DFT results

Crystal; Symmetry; Case; Method; Remark; Work function [eV]
IrBiSb; P2₁/c; (100) face, 6.1 Å slab; rev-vdW-DF2; -; 4.40
TiNi₂CuAl₂; Amm2; (010) face, 4.2 Å slab; r2SCAN; -; 4.66
Sr₂CuSi; R3m; (112̄0) face, 8.3 Å slab; MS-B86bl; -; 2.56
AgPSe; Pnma; (100) surface, 6.1 Å film; r2SCAN; -; 4.59
Pd8Al2Sb; C2/m; (100) surface, 13.2 Å film; optB88-vdW; -; 4.57
Pt₂In₃; -; film, in (0001) orientation,, thickness ~11 Å, Sn replacing the outermost In atoms; r2SCAN; -; 4.40
Pd₆AuSb₂; C2/m; (010) face, 4.1 Å slab; PBEsol; -; 4.87
NiTe; R3m; nanosheet, 1L nanosheet; HSE06+D3(BJ); -; 5.08
CaYRh4Sn2; P-6m2; (11-20) surface, 11.1 Å film; HSE12; -; 3.87
TiRuPtAl; P4mm; (110) surface, 11.1 Å film; r2SCAN; -; 4.57
rutile-type IrO₂; -; (100) face, 11.2 Å slab; LDA; doubtful: the cells may differ in a second way, such as a distortion that only some of them made, so their differences needn't come from the stated change; 6.42
Cs2AuCdO; P21/m; (010) surface, 7.3 Å film; PBEsol; -; 2.53
IrB₂; Pmmn; (001) face, 8.0 Å slab; HSE12s; -; 4.29
CaPtP; P6₃/mmc; (112̄0) face, 6.0 Å slab; HSE06; -; 3.86
IrSb₂; P2₁/c; (001) face, 9.1 Å slab; r2SCAN; -; 4.66
YNiSiN; P4/nmm; (100) face, 3.6 Å slab; mBEEF; -; 3.62
CoNi₂; -; film, in (001) orientation,, thickness ~10 Å, Pt replacing the outermost Ni atoms; HSE06; -; 4.92
Ca4Mg; I4/m; (101) surface, 11.1 Å film; r2SCAN+rVV10; -; 2.79
V₄AlC₂P; P6̄m2; (112̄0) face, 4.4 Å slab; r2SCAN; -; 4.39
Fe₂CoNi₃; P3̄m1; (112̄0) face, 7.4 Å slab; HSE06; doubtful: the cells may be in different spin or electronic states, so their differences needn't come from the stated change; 4.06
Ni₂AgSi; P4/mmm; (110) face, 9.7 Å slab; LDA; -; 4.91
Mg₄Cu₂Zn; R3̄m; (0001) face, 7.0 Å slab; LDA; -; 3.57
Au₂Zn₃; Fdd2; (010) face, 13.2 Å slab; PBEsol; -; 4.61
LuZn₂; Imma; (110) face, 7.3 Å slab; PBEsol; -; 3.51